First-principles data

With MACE-MPA-0+D3(BJ) (machine-learned potential), we obtain for t-hafnium oxide a structural energy difference relative to the P21/c form of 36.32 meV/atom.